Crystal  Symmetry  Functional  Remark  Enthalpy of formation [eV atom⁻¹]
CuInPCl  P-6m2  revPBE  doubtful: it includes the strain energy of another functional's geometry  0.09
Ba2ZrSnO6  P4/mmm  PBE  -  -2.75
CoNiSn8  C222  PBEsol  -  -0.13
HfW3Si4  Pmm2  BLYP  doubtful: it includes the strain energy of another functional's geometry  0.13
HfGeO4  P-421m  PBEsol  doubtful: it includes the strain energy of another functional's geometry  -2.55
CoPd  R-3m  PBE  -  0.10
PbSnNb2O6  P4/mmm  PBEsol  -  -2.06
Nb5C2N3  R-3m  PET-MAD-S 1.6 (machine-learned potential)  -  -0.99